Calculated properties

| Formula | Space group | Method | Remark | Total magnetic moment per atom [μ_B/atom] |
|---|---|---|---|---|
| AgCaF3 | R3c | r2SCAN meta-GGA | - | 0.00 |
| LiScO2 | P4/nmm | r2SCAN meta-GGA | - | 0.00 |
| HfGeO4 | I41/amd | r2SCAN meta-GGA | - | 0.00 |
| GaInMgTe4 | I-4 | r2SCAN+rVV10 | - | 0.00 |
| Al2MgSe2S2 | R-3m | r2SCAN+rVV10 | - | 0.00 |
| Cd4HgS5 | I-4 | r2SCAN+rVV10 | - | 0.00 |
| RuMo2V3 | Cmmm | r2SCAN meta-GGA | - | 0.00 |
| SnBeAg2S4 | I-4 | r2SCAN+rVV10 | - | 0.00 |
| strontium thiocyanate (Sr(SCN)2) | C2/c | r2SCAN meta-GGA | - | 0.00 |
| PtTh2P2 | P6_3/mmc | r2SCAN meta-GGA | - | 0.00 |
| Zn2ZrO4 | P4322 | r2SCAN meta-GGA | - | 0.00 |
| Sn3Os2 | P-4c2 | HSE06 hybrid DFT | - | 0.00 |
| Al4BaS7 | Pmn2_1 | r2SCAN meta-GGA | - | 0.00 |
| TaRuO4 | Cmmm | r2SCAN meta-GGA | the magnetic order is undecided | 0.17 |
| high-temperature Ru2Ge3 | - | HSE06 hybrid DFT | - | 0.00 |
| Ti2Mn3Li5O10 | P-1 | r2SCAN+U | - | 0.00 |
| Hf5ZrN5 | C2/m | r2SCAN meta-GGA | - | 0.00 |
| Cu2CaO4 | I4_1/a | r2SCAN+rVV10 | - | 0.00 |
| CdRbGeAs2 | P-1 | r2SCAN+rVV10 | - | 0.00 |
| Ta2Ti4C5 | C2/m | r2SCAN meta-GGA | - | 0.00 |
| LuBi(BO3)2 | R-3 | r2SCAN meta-GGA | - | 0.00 |
| TiTaN | P4/nmm | r2SCAN meta-GGA | - | 0.00 |
| V3MgO8 | C2/m | r2SCAN+U | the magnetic order is undecided | 0.08 |
| SrRaNI | R-3m | r2SCAN+rVV10 | - | 0.00 |
| AlVO3 | R-3 | HSE06 hybrid DFT | - | 0.00 |
| beta-Mg3As2 | P-3m1 | r2SCAN meta-GGA | - | 0.00 |
| CuCo2Ge2 | P-6m2 | r2SCAN meta-GGA | - | 0.00 |
| Sr3Ta5O15 | P4/mbm | r2SCAN meta-GGA | - | 0.00 |
| InAuAg6 | P-6m2 | r2SCAN meta-GGA | - | 0.00 |
| ZnCd3Se4 | P-43m | r2SCAN+rVV10 | - | 0.00 |
| ErNiO3 | Pnma | r2SCAN meta-GGA | 4f moments left out | 0.20 |
| Au2GeSeS2 | Cmc2_1 | r2SCAN+rVV10 | - | 0.00 |